Calculated properties

With r2SCAN+rVV10, we obtain for Ca₃AlAs₃ (space group Pnma, #62) a calculated Kane energy at the minimum direct band gap of 0.00 eV.